With r2SCAN meta-GGA, we obtain for Sr3Y3ScS8 (R-3m) a bare intraband plasma frequency ħω_p of 3.13 eV, a minimum unscreened plasma energy over polarizations of 2.93 eV, a lowest plasmon frequency of 1.47 eV, a width of the transparent region above the plasmon frequency of 2.10 eV, a solar energy absorption of an opaque layer of 69 % and a luminous transmittance of a 10 nm thick film of 91 %.

With r2SCAN+U+rVV10, we obtain for BaCu2MnCl8 (#12) a Cl 3p orbital occupancy per atom of 5.6 and a barycentre of the filled part of the Cl 3p band referenced to the valence band edge Ev of -2.31 eV.

Calculations on brianite (Na2CaMg(PO4)2) with r2SCAN meta-GGA yield a me* (DOS) of 0.49 m₀, an effective DOS Nc (T = 300 K) of 8.5e+18 cm⁻³, an energy separation to the next conduction band of 0.79 eV, a mh of 17 m₀, a hole DOS effective mass of 21 m₀ and an effective density of states at the valence band edge at room temperature of 2.4e+21 cm⁻³.

Calculations on MgAu(SeO3)2 (#12) with r2SCAN meta-GGA yield a mean atomic volume of 14.9 Å³/atom.